Simulation summary

Bi2TaSbO8 (Pmmm) | DFT (PBE) | total energy with respect to the Immm-ordered phase: -18.24 meV per atom
Sn3SiO8 (Cmmm) | DFT-LDA (remark: doubtful: it includes the strain energy of another functional's geometry) | total energy with respect to the Immm-ordered phase: -14.43 meV per atom
Li$_2$CuO$_2$ (C2/m) | DFT-LDA (remark: doubtful) | total energy with respect to the Immm-ordered phase: 123.3 meV per atom
HfSnSi$_2$O$_8$ (Cmmm) | DFT (PBEsol) | total energy with respect to the Immm-ordered phase: 0.740 meV per atom
Hf2TiN3 (C2/m), C2/m order | WC (remark: doubtful: it includes the strain energy of another functional's geometry) | total energy with respect to the Immm-ordered phase: 1.352 meV per atom
Sc$_2$GaN$_3$ (C2/c) | DFT (PBE) | total energy with respect to the Immm-ordered phase: 2.727 meV per atom
ordered Ge$_{0.75}$Si$_{0.25}$O$_2$ (Pmmm) | r2SCAN+rVV10 | total energy with respect to the Immm-ordered phase: 10.76 meV per atom
ZrTa2C3 (C2/c) | SCAN (remark: doubtful: it includes the strain energy of another functional's geometry) | total energy with respect to the Immm-ordered phase: 0.134 meV per atom
Mn$_2$ZnS$_3$ (C2/m), C2/m ordered phase | vdW-DF2 (remark: not the ground state; doubtful: it includes the strain energy of another functional's geometry) | total energy with respect to the Immm-ordered phase: -16.74 meV per atom
ordered Hf$_{0.75}$Ti$_{0.25}$O$_2$ (Pmm2) | SevenNet-0 (machine-learned potential) | total energy with respect to the Immm-ordered phase: 2.252 meV per atom
ordered Ge$_{0.25}$Si$_{0.75}$O$_2$ (Pmm2) | SevenNet-l3i5 (machine-learned potential) | total energy with respect to the Immm-ordered phase: 8.505 meV per atom
ordered Hf$_{0.25}$Zr$_{0.75}$O$_2$ (Pmm2) | DFT (PBE) | total energy with respect to the Immm-ordered phase: -0.003 meV per atom
ordered Sn$_{0.75}$Ge$_{0.25}$O$_2$ (Pmmm) | r2SCAN meta-GGA (remark: doubtful: it includes the strain energy of another functional's geometry) | total energy with respect to the Immm-ordered phase: 19.93 meV per atom
Sc2InN3 (C2/c) | SevenNet-0 (machine-learned potential) | total energy with respect to the Immm-ordered phase: -2.298 meV per atom
Hf3SiO8 (Immm), Imm2 order | SevenNet-0 (machine-learned potential) | total energy with respect to the Immm-ordered phase: 0.000 meV per atom
Sn3S2Se (C2/m), C2/m order | DFT (PBEsol) | total energy with respect to the Immm-ordered phase: -2.083 meV per atom
Y2InN3 (C2/m) | rev-vdW-DF2 (remark: doubtful: it includes the strain energy of another functional's geometry) | total energy with respect to the Immm-ordered phase: -1.540 meV per atom
Li$_2$PdO$_2$ (C2) | MACE-MPA-0 (machine-learned potential) | total energy with respect to the Immm-ordered phase: 106.9 meV per atom
Na$_3$F$_2$Cl (Immm), Imm2 ordered phase | r2SCAN meta-GGA | total energy with respect to the Immm-ordered phase: 0.000 meV per atom
Co$_2$NiSi$_6$ (C2/c) | vdW-DF-cx (remark: doubtful: it includes the strain energy of another functional's geometry) | total energy with respect to the Immm-ordered phase: -0.178 meV per atom
Mg$_2$ZnO$_3$ (C2/m) | PW91 (remark: doubtful: it includes the strain energy of another functional's geometry) | total energy with respect to the Immm-ordered phase: 0.738 meV per atom
HfZr$_2$N$_3$ (C2/m), C2/m ordered phase | DFT-LDA (remark: doubtful: it includes the strain energy of another functional's geometry) | total energy with respect to the Immm-ordered phase: -0.729 meV per atom